LiFe₄GaO₈ (lithium iron gallium oxide) (R3m) / DFT-r2SCAN / net magnetic moment μ: 0.7 μ_B/atom [measured: Li0.5Fe2Ga0.5O4 (alloy): saturation moment per atom 0.471 μB (78 K, quenched from 1200 °C)]